Calculated properties

| Crystal | Symmetry | Case | experimental value | Theory | Remark | Ionization potential [eV] |
|---|---|---|---|---|---|---|
| As1 Cs2 Tl1 | P2_1/m | (010) surface, 9.9 Å slab | - | HSE | - | 2.53 |
| CrGeO4 | I41md | (110) surface, 8.8 Å film | - | HSE | - | 8.50 |
| Al1 P1 S1 Zn1 | R3m | (11-20) surface, 5.7 Å slab | - | r²SCAN | - | 5.85 |
| Br3 K1 Sr1 | Cmcm | (100) surface, 8.8 Å slab | - | HISS+SOC | - | 7.34 |
| Cd1 Hg4 S1 Te4 | Imm2 | (010) surface, 11.3 Å slab | - | GGA-PBEsol | - | 4.90 |
| MgMnCu2S4 | I-42m | (100) surface, 8.0 Å film | - | HSE | - | 5.31 |
| As1 O5 Ta1 | - | (100) film, thickness: approx. 10 Å, indexing: ordered cell, substitution: S for outermost O | - | GGA-PBEsol | - | 6.21 |
| As2 In5 P3 | C2 | (100) surface, 9.4 Å slab | - | EV93 | - | 4.25 |
| K2CdSnS4 | I-4 | (100) surface, 18.1 Å film | - | vdW-DF2 | - | 6.04 |
| molybdenum ditelluride (MoTe2) | P-6m2 | sheet, 4-layer slab | MoTe2 (P63/mmc): ionisation energy = 4.9 eV ((0001) face, photoemission) | r2SCAN+rVV10 | - | 5.02 |
| Lu2 Mo1 O6 | I-42m | (101) surface, 7.7 Å slab | - | GGA-PBEsol | - | 6.51 |
| Ag1 B1 Se2 | - | neutral antisite Ag on the Se sublattice (3-fold site) in a sheet, 32-atom host supercell | - | DFT-LDA | doubtful | 4.41 |
| C2 Cs1 Pt1 Rb1 | P3m1 | (11-20) surface, 5.5 Å slab | - | r²SCAN | - | 1.08 |
| Ge2 Se1 Te1 | Pmc2_1 | sheet, 1-layer slab | - | HSE | - | 4.47 |
| manganese disulfide (MnS2) | - | sheet | - | r2SCAN+rVV10 | - | 5.99 |
| Pt2 S3 Se1 | - | sheet | - | r²SCAN | - | 6.38 |